{"compound": "monoclinic zirconia", "space_group": "P21/c", "system": "complex of Mg substituting for Zr and Cl substituting for O, charge 0, spin 1/2, on the O site with 3 Zr at a mean 2.09 Å, about C1 symmetry, nucleus: Zr with 7 O at 2.09 to 2.21 Å and 1 Cl at 3.26 Å, 2.14 Å from the atom with the most spin", "method": "DD-PBE0 on HSE06 geometries", "remark": "this charge is never the stable one; the isotropic part is numerically unsure by about 3 MHz; the isotropic part lacks core polarization", "a_iso(⁹¹Zr) [MHz]": 10.6}
{"compound": "monoclinic hafnium oxide", "system": "complex of Y substituting for Hf and C substituting for O, charge +2, spin 1/2, on the O site with 3 Hf at a mean 2.08 Å, about C1 symmetry, nucleus: Y with 6 O at 2.14 to 2.29 Å and 1 C at 2.66 Å, part of the defect, 2.66 Å from the atom with the most spin", "method": "r²SCAN on HSE06 geometries", "site spin magnetisation (Voronoi-cell integration) [electrons]": -0.001}